DFT results

We ran HSE06 on interstitial As in wurtzite AlN in P63mc (in the lowest form on its migration path) (remark: a rival form or path lies close; not checked against measurements) and found that its lowest principal elastic dipole moment at charge -1 and E$_F$ = E$_v$ (positive sign: defect expands the lattice) is 23.7 eV, its middle of the three eigenvalues of the elastic dipole P, charge state q = -1, Fermi level pinned at the VBM, P > 0 for expansion is 34.4 eV and its P$_{max}$(q = -1, E$_F$ = E$_{VBM}$), largest eigenvalue of the elastic dipole tensor (positive = expansion) is 37.5 eV.
We ran r²SCAN+rVV10 on Mo(CO)6 adsorbed on a full inhibitor layer of benzotriazole (bound by benzotriazole → C6H5N3*; 2.0 per nm²), less one molecule per cell, on clean Mo(110) surface (1.54 nm² supercell) (remark: not checked against measurements; the adsorbed molecule has taken so much charge that it has all but reacted) and found that its energy of molecular adsorption, with negative values meaning bound is -5.37 eV.
When tetrakis(dimethylamido)hafnium adsorbed on a full inhibitor layer of acetic acid (bound by AcOH + OH* → C2H3O2* + H2O; 3.4 per nm²), less one molecule per cell, on amorphous WO$_3$ with an OH density of 4.1 nm⁻², as a model of native W oxide (1.46 nm² supercell) is calculated with rev-vdW-DF2//r²SCAN+rVV10 (remark: not checked against measurements; one patch of a glass that a learned potential made), the energy of molecular adsorption, with negative values meaning bound is -1.27 eV.
When an In atom (bonded to 6 O at 2.10 to 2.49 Å) in non-crystalline In–Ga–Zn oxide with [In]:[Ga]:[Zn] = 2:1:1 (defect-free quenched configuration #2) is calculated with LAK on r²SCAN geometries (remark: such values missed their lab check, which had only other elements; a learned potential made the glass), the ¹¹⁵In NQCC (C_Q) is 231 MHz.